Formula & Symmetry & Case & Method & Principal EFG component V$_{zz}$ at Mn [10²¹ V/m²] & η$_{Q}$(Mn) & C$_{Q}$(⁵⁵Mn) [MHz] & Highest ⁵⁵Mn NQR frequency [MHz] \\
\hline
MnZr$_{3}$(P$_{2}$O$_{7}$)$_{4}$ & P1 & element: Mn & r²SCAN & -2.99 & 0.19 & 23.84 & 7.10 \\